Computed values

Q: What does B3PW91 give for monoclinic Ag2AlGaSe2Te2 (space group C2, monoclinic)?
A: The computed electronic band gap is 1.96 eV.